DFT results

r2SCAN run on CsF5NiRb (Imm2, orthorhombic) finished: volume = 20.1 Å3/atom
r²SCAN-L run on AgHoO2 (R-3m) (remark: not the ground state) finished: largest local magnetic moment (spin contribution) = 3.801 Bohr magnetons
LDA run on AlIrLiNb (P4/nmm, tetragonal) (remark: doubtful: it includes the strain energy of another functional's geometry) finished: E − E(F-43m ordering) = 416.9 meV per atom
r2SCAN run on Cl5Cs2In (P4/mmm, tetragonal) finished: calculated lowest direct band-gap energy E_dir = 3.524 eV
r2SCAN run on LaScAl2O6 (P-3m1) finished: calculated density = 4.680 g/cm3, ⟨d_NN⟩ = 1.931 angstrom, lattice parameter a = 3.449 angstrom, cell length c = 11.50 angstrom, average distance from the Sc site to its 6 nearest neighbors = 2.184 angstrom
r2SCAN run on Br2I2Na2Zn (P1, triclinic) finished: volume = 37.5 Å3/atom
PBEsol run on As3Ga2In4N3 (P3m1, trigonal), (0001) plane strained biaxially by +0.75% finished: DOS within ~0.4 eV of E_F = 0.152 states/eV per atom, strain energy = 0.830 meV per atom, mean in-plane stress (negative in compression) = 1.070 GPa
r2SCAN run on iron digermanide (P4/mmm, tetragonal), antiferromagnetic order between adjacent (110) planes finished: volume = 15.1 Å3/atom
SevenNet-0+D3(BJ) (machine-learned potential) run on NaCuIn2Se4 (Aem2) finished: volume = 27.3 Å3/atom
r2SCAN run on ordered TiSi0.5Ge0.5 (C2/m, monoclinic), (100) plane strained biaxially by -0.5% finished: calculated band gap = 0.00 eV
MACE-MPA-0 (machine-learned potential) run on CsCl-type titanium aluminide (remark: doubtful: the cell is unstable against strain in DFT) finished: C11 = 40.73 GPa, C12 = 119.7 GPa, C44 = 73.87 GPa
r²SCAN+rVV10 run on ordered Sn0.375Si0.625C (P3m1, trigonal), pressure: 0.5 GPa finished: DOS within ~0.4 eV of E_F = 0.171 states/eV per atom